Computed values

| crystal | space group | system | method | remark | result |
|---|---|---|---|---|---|
| Na₂CuF₄ | P2₁/c | +2.4% biaxial strain in the (010) plane, other dimensions held | vdW-DF | - | magnetic moment 0.14 μB per atom |
| In₃CuO | P4/mbm | - | r2SCAN | - | reflectance at 589 nm 67.86 %; refractive index at 589 nm 2.083; extinction coefficient at 589 nm 4.052; refractive index at 193 nm 0.855; extinction coefficient at 193 nm 1.667 |
| Fe₂NiAlC | P4/mmm | - | r2SCAN | doubtful | Hill shear modulus 81.01 GPa; aggregate Young's modulus Y (VRH) 211.6 GPa; elastic stiffness c11 357.6 GPa; elastic stiffness c12 102.7 GPa; elastic stiffness c13 91.17 GPa; elastic stiffness c33 353.2 GPa |
| Ga₂Se₃S₂ | Cm | - | HSE06+D3(BJ) | - | calculated smallest valence-to-conduction band gap at the same k-point 2.105 eV |
| PuGa | I4/mmm | - | PBEsol+SOC | - | magnetic moment 2.47 μB per atom |
| KBaP | F-43m | - | RS-DDH | - | calculated smallest valence-to-conduction band gap at the same k-point 2.251 eV; median optical excitation energy 4.604 eV |
| HfNbSnS₆ | Cm | - | r²SCAN+rVV10 | - | density of electronic states g(E) within roughly 0.2 eV on either side of the Fermi level 0.285 states/eV per atom |
| Sn₂AsP | Amm2 | - | PET-MAD-S 1.6 (machine-learned potential) | - | bulk modulus B 62 GPa |
| Be₂AlGaSi₂P₆ | P1 | - | MACE-MPA-0 (machine-learned potential) | - | formation energy per atom -0.40 eV atom⁻¹ |
| ZrPt₂ | Immm | - | HSE06 | - | frequency of the lowest Γ-point optical mode (negative values denote imaginary frequencies) 86.54 cm-1 |
| Sc₅SeS₄ | Immm | -1.5% uniaxial strain along [100] | r2SCAN | - | density of electronic states g(E) within roughly 0.2 eV on either side of the Fermi level 0.544 states/eV per atom; total energy per atom referenced to zero strain 1.464 meV per atom; uniaxial normal stress (compression negative) -1.694 GPa |
| Sr2MgSn3 | Cm | - | PBEsol | - | bulk modulus B 38 GPa |
| HfTiZr₂Te₈ | C2 | - | optB88-vdW | - | calculated bandgap energy 0.00 eV |
| PtTa2S2Se4 | P3m1 | on the lattice of HfTa2S2Se4 | rev-vdW-DF2 | - | density of electronic states g(E) within roughly 0.2 eV on either side of the Fermi level 0.795 states/eV per atom |
| P2Te2S | R-3m | - | r²SCAN+rVV10 | - | reciprocal of the direction-averaged inverse hole effective mass 0.241 m0 |
| TiRh₃ | Pm-3m | +5.4% shear strain between [110] and [001] | LDA | - | density of electronic states g(E) within roughly 0.2 eV on either side of the Fermi level 0.918 states/eV per atom; avg. Fermi velocity vF 4.073 10⁵ m/s; total energy per atom referenced to zero strain 24.61 meV per atom; shear stress σs 10.75 GPa |
| CaCu₂GeS₄ | I-42m | - | MACE-MPA-0 (machine-learned potential) | - | Hill shear modulus 14.68 GPa; aggregate Young's modulus Y (VRH) 40.51 GPa; elastic stiffness c11 96.15 GPa; elastic stiffness c12 60.12 GPa; elastic stiffness c13 49.82 GPa; elastic stiffness c33 50.01 GPa |
| WCu | Pmma | - | HSE06 | - | volume per atom 13.9 Å³ per atom |
| W₇O₆F₃₀ | R-3 | - | HSE06 | - | calculated bandgap energy 4.62 eV |
| Mg₆CuGa | Amm2 | +0.75% shear strain between [100] and [010] | MACE-MPA-0 (machine-learned potential) | - | total energy per atom referenced to zero strain 0.085 meV per atom; shear stress σs 0.179 GPa |
| Sn₂Zn₅Se₂Te₅ | R3m | - | PET-OMat-S (machine-learned potential) | - | formation energy per atom -0.38 eV atom⁻¹ |
| AgCuInTe₃ | Cm | - | MACE-MPA-0 (machine-learned potential) | - | volume per atom 31.8 Å³ per atom |
| NaScTe₂ | R-3m | - | PBEsol | - | volume per atom 28.0 Å³ per atom |
| CaZn₂O₃ | P3m1 | at 6 GPa | GLLB-SC | doubtful | reciprocal of the direction-averaged inverse hole effective mass 1.426 m0 |
| MgTiGa₂ | P4/mmm | - | PET-MAD-S 1.6 (machine-learned potential) | - | bulk modulus B 80 GPa |
| Mg2Hf2SbAs | Cmcm | -0.5% biaxial strain in the (001) plane | r2SCAN | - | longest Mg bond length in the first coordination shell 3.248 angstrom; ε⊥ (normal to the (001) plane) 0.210 % |
| In4GaScAs6 | Pmm2 | - | PET-OMAD-S (machine-learned potential) | - | Hill shear modulus 19.59 GPa; aggregate Young's modulus Y (VRH) 52.57 GPa; Voigt-Reuss-Hill Poisson ratio ν_VRH 0.342; polycrystalline P-wave velocity 3.959 km/s; polycrystalline shear wave velocity 1.940 km/s; Debye temperature from elastic constants 215.7 K |
| Ti₂Rh₂Co₂ZnAl | P-4m2 | - | r2SCAN | - | volume per atom 13.0 Å³ per atom |
| Mn₂CrSe₄ | P-42m | - | HSE06 | doubtful | calculated bandgap energy 0.77 eV |
| CuBS₂ | P2₁ | +1.5% uniaxial strain along [001] | HSE06 | - | longest Cu bond length in the first coordination shell 2.849 angstrom; average transverse strain -0.492 % |
| Y₂Au₄In₃ | P-3m1 | - | vdW-DF3-opt1 | - | volume per atom 21.3 Å³ per atom |
| RhPdIn₂ | Fm-3m | - | r2SCAN | - | calculated density 10.76 g/cm³; mean nearest-neighbour distance 2.802 angstrom; unit-cell parameter a 6.471 angstrom; minimum pair distance r_min around Rh sites 2.802 angstrom |